With r²SCAN+rVV10, we obtain for a neutral Ga atom on In's site in clean (10-10)-oriented InN surface (1.61 nm² cell) a mean length of the Ga atom's bonds to the host (in the top atomic layer) of 1.89 Å, a mean length of the Ga atom's bonds to the host (in the second atomic layer) of 1.96 Å, a mean length of the Ga atom's bonds to the host (in the third atomic layer) of 1.98 Å, a mean length of the Ga atom's bonds to the host (in the fourth atomic layer) of 1.98 Å and a mean length of the Ga atom's bonds to the host (in the sixth atomic layer) of 1.98 Å.